Simulation summary

Mg4ScSe5 (I4/mmm), Ca substituting for Mg (site 2 of 2), 1 in 20 | r2SCAN meta-GGA | average DOS within approximately ±0.4 eV of the Fermi level: 0.216 states/eV per atom
tetragonal Mg₄CuZn (I422), (100) slab, 6.5 Å film | HSE06 hybrid DFT | theoretical Eg: 0.0 eV
cubic ordered Hf₀.₅Ti₀.₅Cr₂ (F4̄3m), Hf_Cr⁰, 24-atom cell, from the pure elements | SevenNet-l3i5 (machine-learned potential) | defect formation enthalpy ΔHf: 1.8 eV
Hf₂AlN MAX phase, Nᵢ⁰, 32-atom cell | r2SCAN meta-GGA | average DOS within approximately ±0.4 eV of the Fermi level: 0.339 states/eV per atom